Calculated properties

Task: estimate the HSE06 with spin-orbit coupling result for RbKAuBi [Pbcm].
Answer: relative weight of the Rashba component in the HSE06 conduction-band-edge spin texture 0.00 %, valence-band-edge valley splitting calculated with HSE06 0.000 meV and HSE06 lowest direct band gap minus fundamental band gap, both including spin–orbit coupling 0.18 eV